Computed values

Formula; Method; Remark; Result
amorphous Fe65B24Nb6P5; r2SCAN meta-GGA; a learned potential made the glass; "mass density (ρ) 7.232 g/cm³; average coordination number 11.9; mean nearest-neighbour bond distance 2.461 Å; formation energy -0.0727 eV per atom"
a-Sn-Si-Zn-In-O (cation ratio Sn:Si:Zn:In = 64:22:8:6); r2SCAN+rVV10; a learned potential made the glass; "mass density (ρ) 5.585 g/cm³; Young's modulus 107 GPa; mean cationic coordination number ⟨CN⟩ 5.33; mean nearest-neighbour bond distance 1.996 Å; formation energy -1.97 eV per atom"
a-Si33.7Sr3.7O45.7N16.9; a learned potential; -; "mass density (ρ) 2.727 g/cm³; number of atoms per unit volume 73.30 atoms/nm³; mean cationic coordination number 4.292"
amorphous germanium-silicon-tellurium-selenium (21 at.% Ge, 6 at.% Si, 21 at.% Te and 52 at.% Se); r2SCAN+rVV10; a learned potential made the glass; "mass density (ρ) 4.333 g/cm³; Young's modulus 15.0 GPa; average coordination number 2.55; mean nearest-neighbour bond distance 2.436 Å; formation energy -0.161 eV per atom"
amorphous Fe68P25B7; r2SCAN meta-GGA; a learned potential made the glass; "mass density (ρ) 6.794 g/cm³; average coordination number 11.4; mean nearest-neighbour bond distance 2.495 Å; formation energy -0.130 eV per atom"
a-Ti-Ta-O (cation ratio Ti:Ta = 53:47); r2SCAN+rVV10; a learned potential made the glass; "mass density (ρ) 5.881 g/cm³; Young's modulus 106 GPa; mean cationic coordination number ⟨CN⟩ 5.60; mean nearest-neighbour bond distance 1.948 Å; formation energy -3.15 eV per atom"
a-Sb2Se3; r2SCAN+rVV10; a learned potential made the glass; "mass density (ρ) 5.209 g/cm³; Young's modulus 18.2 GPa; formation energy -0.195 eV per atom"
amorphous Ta95Ti5 oxide; r2SCAN+rVV10; a learned potential made the glass; "mass density (ρ) 7.383 g/cm³; Young's modulus 89.2 GPa; mean cationic coordination number ⟨CN⟩ 5.63; mean nearest-neighbour bond distance 1.951 Å; formation energy -3.04 eV per atom"
a-Zr-Hf-Nb-Sr-O (cation ratio Zr:Hf:Nb:Sr = 36:26:23:15); r2SCAN+rVV10; a learned potential made the glass; "mass density (ρ) 6.089 g/cm³; Young's modulus 111 GPa; mean cationic coordination number ⟨CN⟩ 6.38; mean nearest-neighbour bond distance 2.170 Å; formation energy -3.45 eV per atom"
a-Bi-Hf-Te-O (cation ratio Bi:Hf:Te = 44:28:28); r2SCAN+rVV10; a learned potential made the glass; "mass density (ρ) 7.706 g/cm³; Young's modulus 52.9 GPa; mean cationic coordination number ⟨CN⟩ 5.19; mean nearest-neighbour bond distance 2.166 Å; formation energy -1.98 eV per atom"
amorphous arsenic-tellurium-selenium-sulfur (50 at.% As, 17 at.% Te, 28 at.% Se and 5 at.% S); r2SCAN+rVV10; a learned potential made the glass; "mass density (ρ) 4.665 g/cm³; Young's modulus 17.0 GPa; average coordination number 2.52; mean nearest-neighbour bond distance 2.493 Å; formation energy 0.0310 eV per atom"
a-Sn-Si-W-Zn-O (cation ratio Sn:Si:W:Zn = 46:21:18:15); r2SCAN+rVV10; a learned potential made the glass; "mass density (ρ) 5.551 g/cm³; Young's modulus 88.3 GPa; mean cationic coordination number ⟨CN⟩ 5.09; mean nearest-neighbour bond distance 1.939 Å; formation energy -2.07 eV per atom"
a-Al-Zr-La-Ti-O (cation ratio Al:Zr:La:Ti = 56:17:16:11); r2SCAN+rVV10; a learned potential made the glass; "mass density (ρ) 4.379 g/cm³; Young's modulus 131 GPa; mean cationic coordination number ⟨CN⟩ 5.48; mean nearest-neighbour bond distance 2.046 Å; formation energy -3.42 eV per atom"
amorphous antimony-selenium (39 at.% Sb and 61 at.% Se); r2SCAN+rVV10; a learned potential made the glass; "mass density (ρ) 5.224 g/cm³; Young's modulus 19.0 GPa; average coordination number 2.62; mean nearest-neighbour bond distance 2.648 Å; formation energy -0.184 eV per atom"
a-IGTO (Sn:Ga:In = 53:36:11); r2SCAN+rVV10; a learned potential made the glass; "mass density (ρ) 6.187 g/cm³; Young's modulus 127 GPa; mean cationic coordination number ⟨CN⟩ 5.44; mean nearest-neighbour bond distance 2.025 Å; formation energy -1.83 eV per atom"
a-Al16.5Hf14.4Sr11.4O43.3N14.4; r2SCAN+rVV10; a learned potential made the glass; "mass density (ρ) 5.826 g/cm³; Young's modulus 107 GPa; mean cationic coordination number ⟨CN⟩ 5.23; mean nearest-neighbour bond distance 2.178 Å; formation energy -2.89 eV per atom"